{"compound": "cubic selenium", "space_group": "Pm-3m", "method": "PET-MAD-S 1.6 (machine-learned potential)", "arithmetic mean of the Voigt and Reuss shear moduli [GPa]": 17.72, "VRH Young's modulus [GPa]": 49.19, "elastic stiffness constant C11 [GPa]": 123.0, "elastic stiffness constant C12 [GPa]": 48.38, "elastic stiffness constant C44 [GPa]": 10.20, "Voigt-Reuss-Hill Poisson ratio ν_VRH": 0.388, "measured": "Se (amorphous): shear modulus = 3.69 GPa (derived from measured elastic constants), Young's modulus = 9.86 GPa (ultrasonic sound velocity), Poisson's ratio = 0.323"}
{"compound": "orthorhombic H2MnOCl2", "space_group": "Pnma", "system": "phosphorus substituting for oxygen (P_O), with 25% phosphorus", "method": "GGA-PBEsol", "remark": "doubtful: the moment doesn't fit the electron count, so bands are partly filled on this k-mesh", "M_tot per cell [Bohr magnetons]": 19.4, "maximum atom-resolved spin moment [Bohr magnetons]": 4.239}
{"compound": "(001) monoclinic CsTeSe3 surface", "space_group": "P21/c", "system": "film thickness 13.1 Å", "method": "r2SCAN+D3(BJ)", "electron affinity χ [eV]": 3.07}
{"compound": "TlPdF3", "space_group": "Pm-3m", "system": "Hg substituting for Tl, 1 in 8", "method": "vdW-DF3-opt2", "remark": "doubtful: it includes the strain energy of another functional's geometry", "energy of substitution [eV]": 2.00}
{"compound": "LaPdGaAl", "space_group": "R3m", "system": "Tl substituting for Ga, 1 in 8", "method": "r2SCAN+SOC", "remark": "doubtful: it includes the strain energy of another functional's geometry", "energy of substitution [eV]": 0.82}
{"compound": "(100) tetragonal Sr2TiPtO6 surface", "space_group": "I4/m", "system": "film thickness 5.5 Å", "method": "GGA-PBEsol", "electron affinity χ [eV]": 4.23}
{"compound": "hexagonal Nb3GaC2", "space_group": "P63/mmc", "system": "zirconium substituting for niobium (Zr_Nb) (3-fold site), on 1 of 24 sublattice sites", "method": "optB88-vdW", "electronic DOS in a window of about ±0.4 eV centered on the Fermi energy [states/eV per atom]": 0.332}
{"compound": "monoclinic BiIn3Se6", "space_group": "P21/m", "system": "lead substituting for indium (Pb_In) (site 2 of 3), on 1 of 12 sublattice sites", "method": "DFT-LDA", "remark": "doubtful: it includes the strain energy of another functional's geometry", "energy of substitution [eV]": 0.91}